r²SCAN (VASP, relaxed) run on S-for-Ge substitution on the amorphous side of the Ti0.50(Si,Ge)0.50/Si0.5Ge0.5 junction (sample 20, site 2, local environment: 2 Ti, 2 Ge, 2 Si) finished: segregation energy from the bulk = -2.24 eV, shift of the electron barrier = 0.0845 eV, volume added by the dopant = 2.80 Å³
r²SCAN (VASP, relaxed) run on Al for Si in plane 2 (site 1, with 4 Si as neighbours) at a contact of amorphous Ti0.33Si0.67 on Si, sample 2 finished: segregation energy from the bulk = -0.322 eV, shift of the electron barrier = 0.173 eV, volume added by the dopant = 2.25 Å³
r²SCAN (our DFT code, on VASP's structure) run on As for Ge in the film (site 5, with 3 Ti and 2 Si as neighbours) at a contact of amorphous Ti0.33(Si,Ge)0.67 on Si0.5Ge0.5, sample 3 finished: segregation energy from the bulk = -1.21 eV, shift of the electron barrier = 0.025 eV
r²SCAN (VASP, relaxed) run on Sn for Si in the film (site 9, with 8 Ti as neighbours) at a contact of amorphous Ti0.62Si0.38 on Si, sample 2 finished: segregation energy from the bulk = 0.14 eV, shift of the electron barrier = -0.000516 eV, volume added by the dopant = 7.00 Å³
r²SCAN (VASP, relaxed) run on Se_Si at the a-Ti0.33(Si,Ge)0.67/Si0.5Ge0.5 contact (sample 3, plane 3, site 1, neighbours: 1 Ge, 3 Si) finished: segregation energy from the bulk = -0.409 eV, shift of the electron barrier = -0.574 eV, volume added by the dopant = 0.499 Å³
PET-MAD (a learned potential, unrelaxed) run on B substituting for Si on the film side of the interface between Si and amorphous Ti0.50Si0.50 (sample 17, site 8, coordinated by 7 Ti and 3 Si) finished: segregation energy from the bulk = -0.886 eV
r²SCAN (VASP, relaxed, spin orbit: False) run on Sb-for-Ge substitution at plane 3, site 4 (2 Ge + 2 Si coordination) in a-Ti0.50(Si,Ge)0.50-on-Si0.5Ge0.5 contact sample 15 finished: segregation energy from the bulk = -0.749 eV, shift of the electron barrier = -0.830 eV, volume added by the dopant = 7.09 Å³
r²SCAN (VASP, unrelaxed, spin orbit: False) run on wide sample 7 of the contact of amorphous Ti0.50Si0.50 on silicon with Si replaced by In at plane 1, site 1 (4 Si neighbours) finished: segregation energy from the bulk = -1.06 eV, shift of the electron barrier = 0.0677 eV